Calculated properties

With DFT (PBEsol), we obtain for the band of the bend of OH bonded to two La (the higher in wavenumber of 2 such; one mode per cell) on hydroxylated hexagonal La2O3(0001) with 10.0 × 10¹⁴ OH per cm² (lateral cell size 1.2 nm²) (remark: such values missed their lab check in r2SCAN+rVV10; one of several forms of this termination) a harm. freq. of 802 cm-1. With ωB97M-V without VV10//ωB97X-D3(BJ), we obtain for gaseous GeBr2 (name: dibromogermylene) a molecular dipole moment of 2.04 D. Calculations on ZnO (hexagonal, P63mc) with 6.25% Sb occupancy on the Zn site (2.6×10²¹ cm⁻³) (periodic array of neutral dopants, at the undoped r2SCAN lattice, site symmetry 1, no spin-orbit coupling) with LAK on r2SCAN geometries (remark: the same calculation in HSE06 missed its lab check; another form is close in energy, and other methods may prefer it) yield a conductivity effective mass along c (pristine host, rigid-band model, same electron density) of 0.567 m_0 and a m_opt,⊥c (undoped host, RBA, matched electron concentration) of 0.586 m_0. Calculations on the reaction Mo(NMe2)4 → Mo(NMe2)3* + NMe2* (Mo(NMe2)4 = tetrakis(dimethylamido)molybdenum) at a full inhibitor layer of butanethiol (bound by BuSH → C4H9* + S* + ½ H2; 2.7 per nm²) on clean W(110) (lateral cell area: 1.48 nm²) with rev-vdW-DF2//r2SCAN+rVV10 (remark: not checked against measurements; an unconfirmed saddle; the inhibitors move aside, over an unknown barrier) yield a saddle-point energy relative to the isolated reactants of 0.81 eV, a reaction barrier from the adsorbed state of 1.69 eV and an E_TS(inhibited) − E_TS(uninhibited), each at its best site of 5.04 eV.